First-principles data

formula & case & method & result \\
\hline
saddle point for the gas-phase Si(OCH3)4 + HBr → SiBr(OCH3)3 + CH3OH protonolysis reaction & on the singlet surface & ωB97X-D3(BJ) & breaking Si–O bond length 1.88 Å; MBO of the breaking Si–O bond 0.68; breaking H–Br bond length 2.16 Å; MBO of the breaking H–Br bond 0.13; r(Si–Br) for the bond being formed 2.54 Å; Mayer's bond order for the nascent silicon-bromine bond 0.68 \\
activated complex of the gas-phase ligand exchange Si(OCH3)4 + SiH3N(CH3)2 → Si(N(CH3)2)(OCH3)3 + SiH3OCH3 & step 2 of 2 on the singlet surface & ωB97X-D3(BJ) & separation of the silicon and oxygen atoms between which the reaction forms a bond 1.83 Å; Si–O Mayer BO (bond made in the reaction) 0.62 \\